First-principles data

Formula	Space group	System	experiment	Theory	Result
cubic Ti2NbAl	Fm-3m, cubic	-	-	r2SCAN	atomic volume 16.7 Å³ per atom
LiMg3GaO5	Cm	-	-	HSE06	atomic volume 9.0 Å³ per atom
monoclinic NbH3As2O9	Cc, monoclinic	start: r²SCAN	-	G0W0 from r2SCAN	lowest direct r2SCAN+G0W0 bandgap 6.11 eV; minimum direct gap minus fundamental gap from G0W0 on top of r2SCAN 0.00 eV
hexagonal TlSbSe2	P63mc, hexagonal	-	TlSbSe2 (monoclinic, P21): band gap = 0.82 eV (single crystal)	HSE06	computed bandgap energy 0.26 eV
monoclinic Hf2Cl7	C2, monoclinic	-	-	r2SCAN+rVV10	formation enthalpy -2.10 eV/atom
orthorhombic ordered ZrGa0.5Al2.5	Immm, orthorhombic	-	-	PBEsol	phonon-limited resistivity along the most conductive direction at 300 K 8.69 μΩ-cm; electrical resistivity anisotropy ratio (max/min) 2.24; ρ_ph(77 K) from Ziman's resistivity formula 1.09 μΩ-cm; phonon-limited temperature coefficient of resistivity α (300 K) 0.393 % per K; τ_Drude(300 K) 23.4 fs; Drude plasma frequency ω_p from PBEsol 4.41 eV
rhombohedral Li3In2	R-3m, rhombohedral	-	-	phonons alone in r2SCAN, at 300 K	electron mean free path at 300 K 14.9 nm
orthorhombic TiPdGe	Pnma, orthorhombic	-	-	r2SCAN	formation enthalpy -0.73 eV/atom